Computed values

| Compound | Symmetry | System | Theory | Remark | Result |
|---|---|---|---|---|---|
| baddeleyite (zirconia) | - | oxygen monovacancy, O site with 4 Zr ligands, mean bond length 2.21 Å, net spin moment 0 μB when the charge is 0 and 1 μB when it is -1 | r²SCAN | the host also self-traps holes; such energies were too low in their lab check | vertical optical emission energy, defect to valence band, charge -1 before capture 3.53 eV |
| gas-phase dissociation Ge(CH2SiMe3)Cl3⁻ → Ge(CH2SiMe3)Cl2⁻ + Cl | - | - | ωB97M-V//ωB97X-D3(BJ) | not checked against measurements | dissociation energy D_0 2.34 eV |
| α-quartz SiO2 | P3221 | F on O's site next to P on Si's site, charge +1, spin 1/2, about C1 symmetry, nucleus: P with 3 O at 1.53 to 1.55 Å, part of the defect and with the most spin | r2SCAN on HSE06 geometries | this charge is never the stable one | N↑ − N↓ in the atom's Voronoi cell 0.566 electrons |
| bare GaN(11-20) surface | - | reaction Zn (adatom) + Ga (top layer) → Zn (top layer) + Ga (adatom) (an adatom's exchange into the top layer), surface supercell of 1.14 nm² | ωB97M-V//r2SCAN+rVV10 | not checked against measurements | Δ_rE 0.21 eV; reaction energy into the product at the optimal site identified 0.24 eV |
| amorphous In-Ga-Zn oxide (In:Ga:Zn = 3:2:1) | - | O atom (neighbours In at 2.11 Å (which has 5 O), In at 2.11 Å (4 O), In at 2.16 Å (6 O); 2.92 Å from the defect) at an O vacancy (charge +1; the missing O was bonded to 2 In and 1 Ga; nearest metals In at 1.8 Å, In at 2.1 Å, Ga at 2.3 Å, In at 3.0 Å and Ga at 3.4 Å) | r²SCAN | not checked against measurements; a learned potential made the glass; it may ionize in a larger cell; this form is never the stable one in HSE06 | isotropic ¹⁷O hyperfine constant a_iso -48.2 MHz; ¹⁷O hyperfine principal value (smallest in magnitude) -35.7 MHz; intermediate-magnitude principal value of the ¹⁷O hyperfine tensor -35.8 MHz; largest-magnitude principal value of the ¹⁷O hyperfine tensor -73.1 MHz |
| amorphous In-Zn oxide (In:Zn = 5:1) | - | H atom (neighbours In at 1.98 Å (which has 4 O), In at 2.01 Å (5 O), In at 2.34 Å (5 O); nearest O at 2.52 and 2.62 Å; H at 2.29 Å) at an O vacancy holding two H (charge 0; as two H on metals; the missing O was bonded to 3 In; nearest metals In at 2.0 Å, In at 2.1 Å, In at 2.3 Å, In at 2.8 Å and In at 3.3 Å) | HSE06 on r2SCAN geometries | such values missed their lab check, which had only other elements; a learned potential made the glass; the sign means little, as η is near 1 | electric quadrupole coupling constant C_Q of the ²H nucleus -0.026 MHz; η_Q 0.93 |
| amorphous In-Ga-Zn oxide (In:Ga:Zn = 5:1:3) | - | O atom (neighbours Zn at 1.98 Å (which has 6 O), In at 2.07 Å (6 O), In at 2.11 Å (6 O)), defect-free, quenched sample 1, 1 eV broadening, energy scale calibrated to ZnO's measured peak | r2SCAN with a full core hole | not checked against measurements; a learned potential made the glass | O K-edge XANES peak height (absolute cross section, peak 1 of 4) 0.90 Mb; O K-edge absorption cross section at the 2nd of 4 peaks 0.65 Mb; O K-edge XAS peak height (absolute cross section, 3rd of 4 peaks) 0.66 Mb; O K-edge absorption cross section at the 4th of 4 peaks 0.56 Mb |
| gaseous Ti(OH)3 | - | name: trihydroxotitanium | ωB97X-D3(BJ) | - | distance from the titanium centre to a ligand oxygen atom 1.811 angstrom; angle subtended at Ti by two O atoms 120 degrees |
| amorphous In-Ga oxide (In:Ga = 2:1) | - | In atom (bonded to 6 O; 2.52 Å from the defect) at an O vacancy holding two H (charge +2; as one H on metal and a hydroxyl; the missing O was bonded to 3 In and 1 Ga; nearest metals In at 2.1 Å, Ga at 2.1 Å, In at 2.4 Å, In at 2.6 Å and In at 3.3 Å) | r²SCAN | such values missed their lab check, which had only other elements; a learned potential made the glass | C_Q(¹¹⁵In) 109 MHz; η_Q 0.42 |
| gas-phase ligand exchange between SiCl4 and Zn(C2H5)2 to form SiCl3CH2CH3 and Zn(C2H5)Cl | - | - | ωB97M-V//ωB97X-D3(BJ) | not checked against measurements | enthalpy of activation at 298 K (singlet pathway, from separated reactants) 89.0 kJ/mol |
| Zn-doped zincblende Al0.75Sc0.25N (12.5% cation substitution) with charge-compensating vacancies on 4.17% of the N sites | - | 0 GPa, Al30Sc12Zn6N46 quasirandom supercell, single configuration | HSE06 on r2SCAN+rVV10 geometries | this method missed its lab check | calculated band gap E_g (counting any defect levels) 1.91 eV |
| Br⁻ formation from gaseous WBr4 by electron-induced ion-pair dissociation, leaving WBr3⁺ | - | - | PBE0-D3(BJ)//ωB97X-D3(BJ) | not checked against measurements; a ground state's spin is unsure | thermochemical threshold at 0 K 8.00 eV |
| hydrogen transfer from adsorbed SiH3N(C(CH3)(NCH3))(CH3) to the Ru(0001) surface leaving adsorbed SiH2N(C(CH3)(NCH3))(CH3) | - | - | harmonic transition-state theory on rev-vdW-DF2 | this method missed its lab check on barriers; it probably has a faster way to split; no saddle, as the path falls straight to the products; a reactant or product has no intact minimum | log10 of the reverse rate constant in s⁻¹ at 300 °C, per site at unit coverages 5.9 |
| HfO2(-111) (monoclinic, fluorinated surface, 18.3 F/nm²) | - | reaction Hf(C2H5)2* + F* + Zn(C2H5)2(g) → Hf(C2H5)3* + ZnF(C2H5)(g) at a top Hf atom (originally bonded to already come out onto the surface, 6.3 Å from its site, and has 6 F), 1.31 nm² cell of a rebuilt version of the surface | r2SCAN+rVV10 | not checked against measurements; the surface has many rebuilt forms, and lower ones may exist; the surface is metastable, as it has a lower form | energy of reaction for ligand uptake 1.29 eV |
| Sc-doped layered hexagonal AlN (50% of cation sites, layers held flat) | - | epitaxially strained to the (0001) plane of the wurtzite phase at -3% biaxial strain, single Al24Sc24N48 SQS | r2SCAN+rVV10 | - | mean net Bader charge of Al 2.51 e; mean net Bader charge of Sc 1.85 e; mean net Bader charge of N -2.18 e |
| BaRhIn2 | Cmcm | geometry optimized at the r²SCAN level, axis convention a < c < b | LAK + Boltzmann transport with a constant mean free path | the same calculation in r2SCAN missed its lab check | Hall carrier density at 295 K from the absolute value of the average Hall coefficient 12.4 ×10²² cm⁻³; μ_H/λ at 295 K (mean free path λ in nm) 0.245 cm²/(V s) |
| wurtzite GaN doped with 20.8% B on the cation sites | - | zero external stress, single Ga38B10N48 SQS cell, concerted ferroelectric switching via layered hexagonal geometry | r2SCAN+rVV10 | not checked against measurements | energy barrier for polarization reversal 411.3 meV per formula unit; total energy change on polarization reversal with the dopant configuration frozen 7.4 meV per formula unit |
| bare W(110) | - | reaction CHO2* → CHO* + O* at a full inhibitor layer of HCOOH (bound by HCOOH → CHO2* + ½ H2; 7.4 per nm²), 1.48 nm² cell | r2SCAN+rVV10 | - | Bader charge of the reacting W atom at the transition state 0.41 e; Bader charge of the reacting O atom at the transition state -0.89 e; Bader charge of the reacting C atom at the transition state 0.58 e |
| Al adatom on a CsCl-type RuAl(111) surface whose outermost layer is aluminum | - | ideal surface with the energetically preferred termination | RPBE | not checked against measurements; this ideal face wouldn't be stable in equilibrium; uses lower magnetic states in which it wasn't relaxed | effective formation energy with chemical potentials set by the stoichiometric bulk crystal at 300 °C -0.06 eV |
| monolayer H-MoTe2 on a polar monolayer of α-In2Se3 | - | 2×2 on √3×√3 cells, rotated by 30°, the polar layer strained to fit, as the polar layer's dipole switches from away from H-MoTe2 to toward it | rev-vdW-DF2 | not checked against measurements; rough, as the gap is nearly or fully closed | energy difference per unit area (final minus initial) 1.83 meV/Å^2; change in the mean electrostatic potential at H-MoTe2's atoms relative to the polar layer's 0.773 V |
| amorphous InGaZnO4 quenched at 3 K/ps | - | O atom (bonded to 1 Ga and 3 Zn; 3.40 Å from the defect) at an O vacancy holding one H (charge +1; as H on metal; the missing O was bonded to 2 In and 1 Zn; nearest metals Zn at 2.1 Å, In at 2.1 Å, In at 2.1 Å, Ga at 3.0 Å and Zn at 3.5 Å) | LAK on r2SCAN geometries | such values missed their lab check; a learned potential made the glass; the sign means little, as η is near 1 | C_Q(¹⁷O) -3.58 MHz |
| silicon (Si) | - | complex formed by a substitutional gold atom and a hydrogen interstitial, spin magnetic moments of 2 and 1 μB in charge states 0 and -1, respectively | HISS | the spin is unsure; such values missed their lab check | vertical emission energy for radiative capture of an electron by the defect in charge state 0 0.41 eV; vertical defect-to-conduction-band transition energy, initial charge -1 0.84 eV; vertical optical emission energy, defect to valence band, charge -1 before capture 0.59 eV; vertical absorption energy for exciting a valence band electron to the defect at charge 0 1.02 eV |
| rutile TiO2 with 1 Sc for Ti and 1 Ta for Ti in 8 formula units | - | lowest arrangement found, stress-free, space group Cm, the ideal rutile cell's axes a ≤ b, single domain at 0 K and fixed strain | LDA | the same calculation in r2SCAN+rVV10 missed its lab check; functionals give different space groups; the cell is polar, so this may be a frozen ferroelectric's response; undoped rutile TiO2 comes out much too soft | dielectric constant along b between fields of ±1 MV/cm 177; electric-field-induced polarisation at 1 MV/cm along the stiffer of +b and −b 13.69 μC/cm2; volumetric capacitive energy density at 1 MV cm⁻¹ along b, for the field sign giving the smaller induced polarization 6.03 J/cm³; P_ind along b at 1 MV/cm (softer field polarity) 17.42 μC/cm2; ESD at 1 MV/cm along b (softer bias polarity) 6.21 J/cm³ |
| transition state of the gas-phase reaction Al(CH3CH(CH3)O)(CH3)2 + cyclo[CH2SiH2CH2SiH2] → Al(CH2SiH2CH2SiH2CH3)(CH3CH(CH3)O)(CH3) | - | singlet path; second reactant: a molecular model of a carbosilane ring of two Si; surface modeled: a low-k organosilicate | ωB97X-D3(BJ) | another of the model's groups binds in the highest saddle, which may lie too low | unsigned imaginary frequency ν_i 307 cm-1; Al–H bond length (additional bond between the reactants) 2.15 angstrom; Mayer bond order of the additional Al–H bond between the two reactants 0.12; Al–Si bond length (additional bond between the reactants) 2.56 angstrom; Mayer bond order of the additional Al–Si bond between the two reactants 0.28; Hirshfeld fragment charge (first reactant) 0.00 e |